First-principles data

With revTPSS, we obtain for altaite (lead telluride) a formation energy per atom of -0.38 eV/atom. As measured, it has a formation enthalpy of -16.5 kcal/mol, or -0.358 eV/atom (NaCl type, 298 K).